gas-phase reaction MoHCp(CO)3 → MoHCp(CO)2 + CO by CCSD(T)//PBE0-D3(BJ) (remark: the same calculation in ωB97M-V missed its lab check; a ground state's spin is unsure) -> reaction enthalpy ΔrH at T = 298 K 209.5 kJ mol⁻¹
low-density a-InGaZnO₄ model with ρ = 4.75 g·cm⁻³, O atom (bonded to 2 In and 2 Zn; 3.30 Å from the defect) at an O vacancy (charge +2; the missing O was bonded to 3 In and 1 Ga; nearest metals In at 2.0 Å, Ga at 2.2 Å, In at 2.4 Å, In at 2.8 Å and Zn at 3.5 Å) by DFT-r2SCAN (remark: not checked against measurements; a learned potential made the glass; without the cell's charged background, about 0.2 eV higher per unit of positive charge; with the core hole its sign may differ) -> O 1s binding energy shift without final-state effects, relative to the O average in the defect-free film -0.08 eV, initial-state O 1s core-level binding energy shift relative to the same atom in the defect-free structure -0.27 eV
(111) superlattice composed of the perovskites SrTiO₃ and LaAlO₃, 2 and 2 cation planes in turn, stress-free, space group R3, pseudocubic axes a ≤ b ≤ c, single domain at 0 K and fixed strain by r2SCAN+rVV10 with PBEsol's Born charges and ε∞ (remark: this method missed its lab check; functionals give different space groups; the cell is polar, so this may be a frozen ferroelectric's response; omits the quantum motion that keeps real SrTiO3 non-polar) -> minimum eigenvalue of the total (electronic + ionic) dielectric tensor 41.3, intermediate principal value of the static permittivity tensor 41.6, static dielectric constant εs (largest principal component) 41.9
HfO₂:Sr (6.25 cat%) in the monoclinic P21/c phase with compensating V_O on 3.12% of sites, Hf₃₀Sr₂O₆₂ SQS supercell, one configuration, matched to the polar phase's (001) plane at -2% biaxial strain, own lowest-energy orientation by DFT (LDA) (remark: not checked against measurements) -> shortest pseudocubic lattice parameter 4.881 angstrom, bpc (apc ≤ bpc ≤ cpc) 5.102 angstrom, max(apc, bpc, cpc) 5.329 angstrom
amorphous SiO₂ with 4.1 OH/nm², reaction O-H* + Ru(C6H6)(chd) → O-Ru(C6H6)(chd·H)* (Ru(C6H6)(chd) = (benzene)(1,3-cyclohexadiene)ruthenium) at a full inhibitor layer of (dimethylamino)trimethylsilane (bound by SiMe3(NMe2) + H* → SiC3H9* + C2H7N; 2.8 per nm²), less one molecule per cell,, 1.45 nm² supercell by rev-vdW-DF2//r2SCAN+rVV10 (remark: not checked against measurements; an unconfirmed saddle; one patch of a glass that a learned potential made; the slab has a lower form) -> ΔE‡ relative to the separated reactants 0.89 eV, Ea from the adsorbed state 1.48 eV, ETS(inhibited) − ETS(uninhibited), each at its best site 1.12 eV
wurtzite Al₀.₇₅Sc₀.₂₅N(0001) sandwiched between short-circuited B-terminated ZrB₂(0001) electrodes, single-domain ordered alloy film of 8 cation planes, less abundant cation in zigzag chains, atomically sharp contacts to AlB₂-type ZrB₂ strained to the film by TASK on r2SCAN+rVV10 geometries (remark: not checked against measurements) -> through-thickness electric field in the film (positive along P, negative against it) 7.3 MV/cm
single gas-phase pair of neutral He and Li atoms, interaction energy as a fraction of the bare internuclear repulsion, lowest state identified by scalar-relativistic r2SCAN (remark: not checked against measurements) -> V(r)/[Z₁Z₂e²/(4πε₀r)] at a separation of 0.05 Å 0.791, V(r)/[Z₁Z₂e²/(4πε₀r)] at a separation of 0.07 Å 0.722, V(r)/[Z₁Z₂e²/(4πε₀r)] at a separation of 0.1 Å 0.635, V(r)/[Z₁Z₂e²/(4πε₀r)] at a separation of 0.125 Å 0.576, V(r)/[Z₁Z₂e²/(4πε₀r)] at a separation of 0.15 Å 0.527, V(r)/[Z₁Z₂e²/(4πε₀r)] at a separation of 0.2 Å 0.453
missing O atom near the interface of amorphous SiO₂ with amorphous InGaZnO₄, atomistic model 2, 3.2 Å into the amorphous InGaZnO4 from interface 1, total charge +2, reaction: H in the O vacancy + H on a nearby anion → the vacancy + H2 by HISS (remark: one path at one site in one model; may include a change elsewhere in the stack; not checked against measurements) -> Ea (forward) 1.52 eV
reaction C2H6* → 2 CH3* on Al-terminated γ-TiAl(110) by r2SCAN+rVV10//rev-vdW-DF2 (remark: the same calculation in rev-vdW-DF2 missed its lab check; the slab's lower magnetic state isn't used) -> activation barrier relative to the adsorbed reactant 2.97 eV, apparent activation energy relative to the gas-phase reactant 2.78 eV
PdBe₁₂ (I4/mmm), structure optimized with r2SCAN by LAK + Boltzmann transport with a constant mean free path (remark: not checked against measurements) -> orbital contribution to the transverse MR ratio (3-axis avg., B·λ = 100 T·nm) 1.5 %, orbital contribution to the transverse MR ratio (3-axis avg., B·λ = 1000 T·nm) 46 %, orbital contribution to the longitudinal magnetoresistance at Bλ = 100 T nm, averaged over x, y and z 0.37 %, orbital contribution to the longitudinal magnetoresistance at Bλ = 1000 T nm, averaged over x, y and z 7.8 %
aqueous-phase Si–N bond breaking by HCl in silicon nitride modeled by the Si(NHSiH₃)₃-NH₂ cluster, extra explicit H2O: 3, etchant: 1 mol/L, preassociated, mechanism: associative by LC-ωPBE-D3(BJ)/SMD//B3LYP-D4 (remark: this method missed its lab check) -> G(reactant complex) − G(separated reactants) at 25 °C -38.3 kJ mol⁻¹, G(TS1) − G(separated reactants) for Si–Cl formation at 25 °C 10.6 kJ mol⁻¹, G_rel of the intermediate (adduct, 25 °C, separated reactants as reference) -5.2 kJ mol⁻¹, G(TS2) − G(separated reactants) for the Si–N bond-breaking step at 25 °C 21.9 kJ mol⁻¹, Gibbs free energy change from the separated reactants to the product complex at 25 °C -4.4 kJ mol⁻¹
the aqueous cleavage of the Ge-Ge bond of Ge(GeH3)(OH)2-GeH3 (a cluster model of germanium) by HF, 3 further explicit waters, etchant at 1 mol/L, associative path by B3LYP-D4/C-PCM (remark: this method missed its lab check; ωB97M-V's barriers for Ge and SiGe are far above those from measured etch rates) -> increase in Gibbs energy at 25 °C across the pair of points setting the barrier in ωB97M-V 126.5 kJ mol⁻¹
bare W(110), reaction Hf(OiPr)4 → Hf(OiPr)3* + OiPr* (Hf(OiPr)4 = tetraisopropoxohafnium) at a full inhibitor layer of butanethiol (bound by BuSH → C4H9* + S* + ½ H2; 2.7 per nm²), less one molecule per cell,, 1.48 nm² cell by rev-vdW-DF2//r2SCAN+rVV10 (remark: not checked against measurements; a higher saddle may lie on the way; an unconfirmed saddle; the inhibitors move aside, over an unknown barrier) -> ΔE‡ relative to the separated reactants -0.89 eV, Ea from the adsorbed state 0.83 eV, ETS(inhibited) − ETS(uninhibited), each at its best site 2.01 eV
gas-phase dissociative electron attachment e⁻ + SnMe3(OPh) → SnMe3 + OPh⁻ by B2GP-PLYP-D3(BJ)//ωB97X-D3(BJ) (remark: not checked against measurements) -> thermochemical threshold Eth(0 K) 0.77 eV
the gas-phase reaction CdEt → Cd + Et by PBE0-D3(BJ) -> BDE at 298 K 30.1 kJ mol⁻¹, ΔS_rxn at 298 K and 1 bar 113 J/(mol K)
gas-phase reaction [GaH2I]2 → 2 GaH2I by ωB97M-V//PBE0-D3(BJ) (remark: not checked against measurements) -> Δ_dissH(298 K) 91.8 kJ mol⁻¹, reaction free energy at 298 K and 1 bar 43 kJ mol⁻¹, reaction free energy at 500 K and 1 bar 9 kJ mol⁻¹, reaction free energy at 700 K and 1 bar -25 kJ mol⁻¹
a free-standing (001) film of 10 cation layers cut from anatase (I41/amd) TiO2, bare by r2SCAN+rVV10 (remark: not checked against measurements) -> ⟨dM–O⟩ for surface μ_2-O 1.97 angstrom, Bader partial charge averaged over surface oxygen atoms bridging 2 cations -1.10 e, ⟨dM–O⟩ for surface μ_3-O 1.94 angstrom, Bader partial charge averaged over surface oxygen atoms bridging 3 cations -1.19 e
dissociative electron capture by gaseous BCl(PH₃) to form the BCl⁻ anion and neutral PH₃ by PBE0-D3(BJ)//ωB97X-D3(BJ) (remark: not checked against measurements; a ground state's spin is unsure; the neutral has a lower form) -> thermochemical threshold Eth(0 K) -0.02 eV
near-interface N vacancy in Al₂O₃/GaN(0001), in GaN, 1.5 Å from interface 1 (GaN (0001), Ga face, against Al₂O₃), 4 Ga neighbours by TASK (remark: one site in one model; shallow levels aren't counted; the defect moves or rebonds away from this site; includes a wider rearrangement of the stack) -> most stable defect charge state with the Fermi energy at the valence-band maximum of GaN 3 e, q (EF at GaN CBM) -1 e
Au_1 on clean MgO(100), no reaction with the surface by DFT-PBEsol (remark: the same calculation in r2SCAN+rVV10 missed its lab check) -> atomic binding energy to the surface, referenced to the atom in vacuum (positive if bound) 1.18 eV
Mg atom dissolved interstitially in amorphous Ta₃₆Si₁₄N₅₀, seeded in the largest open-volume sites and relaxed, site-averaged by DFT-r2SCAN (remark: this method missed its lab check; a learned potential made the glass; some hops end in hardly any well; the glass settled further at some sites; single hops understate the barrier to diffusion) -> lowest hopping barrier (single jump) 2.31 eV, dissolution energy at the saddle point of the lowest-barrier hop, relative to bulk Mg 1.48 eV
BaPd₅ (P6/mmm), structure optimized with r2SCAN by PBEsol + Boltzmann transport with a constant relaxation time (remark: the same calculation in r2SCAN missed its lab check on Hall coefficients for a constant mean free path; a component's sign depends on the scattering that is assumed) -> 295 K ordinary Hall coeff. (low field, B along a, − for electrons, + for holes) -0.481 ×10⁻¹⁰ m³/C, low-field ordinary RH (295 K, H ∥ c) 1.92 ×10⁻¹⁰ m³/C, orientation-averaged normal Hall coefficient at 295 K (low field, negative for n-type conduction) 0.318 ×10⁻¹⁰ m³/C
nickel monosilicide (Pnma), anti-site disordering, direction-averaged, atomic motion neglected, long-range order 0.50, ordered limit 1, random limit 0 by r2SCAN + Kubo-Greenwood on PBEsol geometries (remark: not checked against measurements; the lattice partly rebuilt itself on relaxing; a cell changed shape, which a film might not allow) -> electrical resistivity in the T → 0 limit 163 micro-ohm cm
amorphous In₂O₃, In atom (with a share of the trapped electrons; neighbours O at 2.13, 2.16 and 2.19 Å; nearest metal In at 3.18 Å; 2.95 Å from the defect) at interstitial H (charge -1; as a hydroxyl; nearest metals In at 2.9 Å, In at 2.9 Å, In at 2.9 Å, In at 3.0 Å and In at 3.0 Å) by HSE06 on r2SCAN geometries (remark: such values missed their lab check, which had only other elements; a learned potential made the glass; it may ionize in a larger cell; metals trap two of the electrons, and in HSE06 such forms are almost never as stable as charge +1; includes a lasting rearrangement of the glass) -> QCC C_Q for In-115 185 MHz, EFG asymmetry parameter η 0.69